We ran r²SCAN+rVV10//rev-vdW-DF2 on the reaction Si(CH3)(OC(CF3)(CHC(CF3)(O)))* → hfac* + SiCH3* on Ru(0001) (hfac: hexafluoroacetylacetonate) (remark: not checked against measurements) and found that its surface reaction energy ΔE, each adsorbate in its own cell is -0.07 eV.
When the elementary step PFO* + * → PF* + O* on Mo(110) is calculated with RPBE//rev-vdW-DF2 (remark: not checked against measurements), the surface reaction energy ΔE, each adsorbate in its own cell is -1.46 eV.